Calculated properties

1. Mg(0001) on TiO2(101) (rutile structure): r2SCAN+rVV10 with HSE06 band edges n-type Schottky barrier 0.30 eV
2. tetragonal BaSrTi2O6(110) [perovskite (100)] with a L10 MnPt(001) overlayer: r2SCAN+rVV10 (remark: this method failed a lab check: work of separation) ideal work of separation (W_sep) 2.37 J m-2
3. orthorhombic P(010) with an olivine-type BeAl2O4(100) overlayer: r2SCAN+rVV10 ideal work of separation (W_sep) 0.65 J m-2, shortest interatomic distance across the interface 2.62 Å, dipole potential step across the interface 1.01 eV
4. rhombohedral Bi2Te3(0001) with a MAX-phase Ti2GaN(0001) overlayer: r2SCAN+rVV10 (remark: this method failed a lab check: work of separation) ideal work of separation (W_sep) 2.24 J m-2
5. amorphous Zr0.8La0.2O1.9 on 4H-SiC: r2SCAN meta-GGA (remark: a learned potential made the glass) insulator mass density ρ 5.464 g/cc, electronic contribution to the insulator's dielectric constant 4.407
6. tetragonal Cu2ZnGeSe4(103) with a hexagonal Cr2AlC(0001) overlayer: r2SCAN+rVV10 shortest interatomic distance across the interface 2.34 Å, dipole potential step across the interface -0.20 eV
7. Ag(001) on top of Sr2TiO4(001): r2SCAN+rVV10 with HSE06 band edges n-type Schottky barrier 1.19 eV
8. cubic CeO2(111) with a hexagonal NdGa2(0001) overlayer: r2SCAN+rVV10 (remark: this method failed a lab check: work of separation) ideal work of separation (W_sep) 2.10 J m-2
9. Fe(110) on Ti-ended PbTiO3(100) (tetragonal perovskite structure): r2SCAN+rVV10 vertical distance across the interface 1.67 Å
10. amorphous Al0.7Si0.3N1.1 on 4H-SiC: r2SCAN with hybrid band edges (remark: a learned potential made the glass; this method failed a lab check: barrier for electrons) CBO (Al0.7Si0.3N1.1 relative to 4H-SiC) 0.892 eV
11. AgNbO3/AgTa0.75Nb0.25O3 heterojunction grown on PbGeO3(001): a dielectric-dependent hybrid with spin–orbit coupling (remark: this method failed a lab check: barrier for electrons) CBO (AgTa0.75Nb0.25O3 relative to AgNbO3) 0.523 eV
12. RhBi on top of α-Ga2O3(0001): r2SCAN meta-GGA interface energy E_int 1.37 J m-2
13. HfGe2 on top of GaSb(110): r2SCAN meta-GGA interface energy E_int 0.62 J m-2
14. Mo(110) on top of MoN(10−11): r2SCAN+rVV10 separation work 4.90 J m-2, work of adhesion (limited to the metal's work of cohesion) 4.90 J m-2, contact angle 63 °, vertical distance across the interface 1.71 Å
15. monoclinic MgV2O6(201) with a hexagonal MoTe2(0001) overlayer: r2SCAN+rVV10 ideal work of separation (W_sep) 0.31 J m-2, shortest interatomic distance across the interface 3.04 Å, dipole potential step across the interface -1.25 eV
16. hexagonal GaS(0001) with a tetragonal Pt3Ge(101) overlayer: r2SCAN+rVV10 shortest interatomic distance across the interface 2.44 Å, dipole potential step across the interface 0.98 eV
17. YCu2 on Si(110): r2SCAN with HSE06 band edges (remark: this method failed its lab check) n-type Schottky barrier 0.31 eV, p-type Schottky barrier 0.81 eV
18. a-SiO2/largely crystalline HfO2 with a dipole layer of mixed oxide, 50% Ga plus 50% Tc: r2SCAN meta-GGA (remark: a learned potential made the glass) Vth change -0.066 V, extra thickness 4.043 Å, energy per cation relative to the crystalline oxide 0.026 eV
19. a-Sr0.6Si0.4O1.4 on top of 4H-SiC: r2SCAN meta-GGA (remark: a learned potential made the glass) insulator mass density ρ 3.688 g/cc, electronic contribution to the insulator's dielectric constant 2.688
20. film of hexagonal BN(0001) on orthorhombic Ag2GeS3(010): r2SCAN+rVV10 with HSE06 band edges VBO (BN relative to Ag2GeS3) -0.69 eV, CBO (BN relative to Ag2GeS3) 3.20 eV
21. Cu(001) on WSi2(001) (molybdenum disilicide structure): r2SCAN+rVV10 separation work 3.46 J m-2, work of adhesion (limited to the metal's work of cohesion) 3.46 J m-2, contact angle 45 °, vertical distance across the interface 1.56 Å
22. Ia-3 Y2O3(110) on F-43m SiC(110): r2SCAN+rVV10 ideal work of separation (W_sep) 1.99 J m-2, shortest interatomic distance across the interface 1.69 Å, dipole potential step across the interface -2.94 eV
23. 1L PdSe2/CuZn(110) interface: r2SCAN+rVV10 with HSE06 band edges (remark: the sheet didn't stay whole; this method failed a lab check: a barrier's change between two contacts, against spectra) n-type Schottky barrier 1.189 eV, p-type Schottky barrier 1.056 eV
24. Pmmn TaNi3(010) on Fm-3m Li2S(111): r2SCAN+rVV10 with HSE06 band edges (remark: this method failed a lab check: a barrier's change between two metals on one substrate) n-type Schottky barrier 1.15 eV, p-type Schottky barrier 3.17 eV